When F6Fr3Lu (I4/m, tetragonal) is calculated with DFT-r2SCAN (remark: without LO-TO splitting), the highest-frequency Γ mode without LO–TO splitting is 475 cm^-1. When TaWMo2N4 (P-3m1) is calculated with vdW-DF2 (remark: doubtful: it includes the strain energy of another functional's geometry), the enthalpy of formation is -0.5 eV per atom. When CdMgS4Zn2 (I-42m, tetragonal) is calculated with DFT-r2SCAN, the low-frequency dielectric constant is 8. We ran DFT-PBEsol on Mg3SeTe3Zn (Pm, monoclinic) and found that its softest optical mode frequency at q = 0 (negative if unstable) is 36.98 cm^-1. We ran PET-OMat-S (machine-learned potential) on LaMgNi2Ga2 (P-3m1) (at 9 GPa) (remark: without LO-TO splitting) and found that its highest-frequency Γ mode without LO–TO splitting is 329 cm^-1. When AsCa2MgP (Cmc2_1, orthorhombic) is calculated with DFT-PBEsol, the calculated Eg^dir is 1.455 eV. We ran DFT-PBEsol on BrFr6ISe2 (P-6m2, hexagonal) and found that its softest optical mode frequency at q = 0 (negative if unstable) is -32.20 cm^-1, its relative permittivity εr (electronic contribution, averaged over directions) is 3.597 and its static refractive index n(0) averaged over directions is 1.897. We ran DFT-PBEsol on AlO3Y (Pnma, orthorhombic) (ε_biax = -0.8% in the (001) plane) (remark: without LO-TO splitting) and found that its highest-frequency Γ mode without LO–TO splitting is 730 cm^-1. When alpha-ILiO3 (P = 5 GPa) is calculated with DFT-r2SCAN, the directionally averaged lattice thermal conductivity κL at 300 K is 4.401 W/(m K), the lattice thermal conductivity κ⊥ (normal to c) at 300 K is 4.154 W/(m K), the lattice thermal conductivity parallel to c (300 K) is 4.894 W/(m K) and the lattice thermal conductivity (κxx + κyy + κzz)/3 at 300 K with one isotope per element is 4.409 W/(m K). In experiments on ILiO3 (P63) at ambient pressure, the thermal conductivity is 0.65 W/(m K) (along c, 300 K). In experiments on ILiO3 (α, P63) at ambient pressure, the thermal conductivity is 0.65 W/(m K) (single crystal, along c) and the thermal conductivity is 1.27 W/(m K) (single crystal, in the basal plane). When NbSi4V4 (I4/m, tetragonal) is calculated with PET-OMat-S (machine-learned potential) (remark: without LO-TO splitting), the highest-frequency Γ mode without LO–TO splitting is 466 cm^-1. When BeSe (P4_2/mnm, tetragonal) (+2% uniaxial strain parallel to [001]) is calculated with DFT-PBEsol, the softest optical mode frequency at q = 0 (negative if unstable) is 36.08 cm^-1, the directionally averaged lattice thermal conductivity κL at 300 K is 37.52 W/(m K), the lattice thermal conductivity κ⊥ (normal to c) at 300 K is 30.76 W/(m K), the lattice thermal conductivity parallel to c (300 K) is 51.05 W/(m K) and the lattice thermal conductivity (κxx + κyy + κzz)/3 at 300 K with one isotope per element is 49.55 W/(m K). When TaW4 (R-3m, rhombohedral) is calculated with DFT-PBEsol (remark: without LO-TO splitting), the highest-frequency Γ mode without LO–TO splitting is 203 cm^-1. We ran DFT-r2SCAN on Ga2SSeTe (Cm) and found that its electron effective mass is 0.22 m_0. We ran DFT (LDA) on V (Im-3m, cubic) (+1.5% uniaxial strain parallel to [111]) and found that its c-axis resistivity–mean free path product is 3.311 10⁻¹⁶ Ω m². We ran PET-OMat-S (machine-learned potential) on As3In4P (P3m1, trigonal) and found that its cell volume per atom is 29 Å3/atom. We ran rVV10 on CaBi2O4 (R-3m) (on the lattice of SrBi2O4) and found that its softest optical mode frequency at q = 0 (negative if unstable) is 41.32 cm^-1.